{"compound": "B2SbAs", "space_group": "Cm", "system": "Cm order with 56% unlike pairs", "method": "r²SCAN", "energy relative to the Cm order with 44% unlike pairs [meV/atom]": -11.12}